First-principles data

| Crystal | Space group | Method | Result |
|---|---|---|---|
| Co4Sr3RaO12 | P1 | HSE06 | calculated E_g^dir 2.77 eV; calculated E_g (with SOC) 2.71 eV |
| C8H12FeK2N12 | R-3 | HSE06 | calculated E_g^dir 5.74 eV; calculated E_g (with SOC) 5.72 eV |
| RbCsGeBr4 | I4mm | HSE06 | calculated E_g^dir 1.64 eV; calculated E_g (with SOC) 1.58 eV |
| Pb2Bi2Te4S | P-3m1 | HSE06 | calculated E_g^dir 0.96 eV; calculated E_g (with SOC) 0.07 eV; calculated lowest direct bandgap including spin-orbit interaction 0.07 eV |
| ScPSe2S2 | P-1 | HSE06 | calculated E_g^dir 2.32 eV; calculated E_g (with SOC) 2.23 eV |
| CuYSrTeSe2 | Cmcm | r²SCAN+rVV10 | calculated E_g^dir 1.14 eV; calculated E_g (with SOC) 0.99 eV |
| Na2SrPbBr6 | R3 | r²SCAN+rVV10 | calculated E_g^dir 4.32 eV; calculated E_g (with SOC) 3.49 eV |
| LaCu2InO4 | P-3m1 | HSE06 | calculated E_g^dir 2.35 eV; calculated E_g (with SOC) 1.58 eV |
| MnSrP2O7 | P21/c | HSE06 | calculated E_g^dir 5.44 eV |
| Fr2O2 | Immm | r²SCAN+rVV10 | calculated E_g^dir 1.52 eV; calculated E_g (with SOC) 1.54 eV; calculated lowest direct bandgap including spin-orbit interaction 1.54 eV |
| RhBa2SbO6 | Fm-3m | HSE06 | calculated E_g^dir 1.12 eV; calculated E_g (with SOC) 1.13 eV; calculated lowest direct bandgap including spin-orbit interaction 1.13 eV |
| V3Sn2Cr3Li4O16 | P1 | HSE06 | calculated E_g^dir 2.14 eV; calculated E_g (with SOC) 2.11 eV |
| YbSrPBr | R3m | HSE06 | calculated E_g^dir 1.35 eV; calculated E_g (with SOC) 0.75 eV; calculated lowest direct bandgap including spin-orbit interaction 0.81 eV |
| CrLiP2S6 | C2/c | HSE06 | calculated E_g^dir 3.04 eV |
| Sr4N2S | Cmcm | r2SCAN | calculated E_g^dir 1.11 eV |
| UMgK2Te4 | P2/m | HSE06 | calculated E_g^dir 1.95 eV |
| NaAg2InF6 | P21/c | HSE06 | calculated E_g^dir 3.72 eV; calculated E_g (with SOC) 3.53 eV |
| AmPuBa2O6 | Fm-3m | HSE06 | calculated E_g^dir 2.55 eV |
| Hg2Mg3Se5 | I-4m2 | HSE06 | calculated E_g^dir 1.45 eV; calculated E_g (with SOC) 1.34 eV; calculated lowest direct bandgap including spin-orbit interaction 1.34 eV |
| Mg(ClO4)2·2H2O | C2/m | HSE06 | calculated E_g^dir 7.86 eV; calculated E_g (with SOC) 7.83 eV |
| RaTiAs2O8 | C2/m | r2SCAN | calculated E_g^dir 3.11 eV; calculated E_g (with SOC) 3.10 eV |
| YGdLi2F8 | I-4 | HSE06 | calculated E_g^dir 10.15 eV |
| Ag2AcBSe4 | I222 | HSE06 | calculated E_g^dir 0.88 eV; calculated E_g (with SOC) 0.88 eV; calculated lowest direct bandgap including spin-orbit interaction 0.88 eV |
| KBaScF6 | P-31c | r2SCAN | calculated E_g^dir 7.43 eV |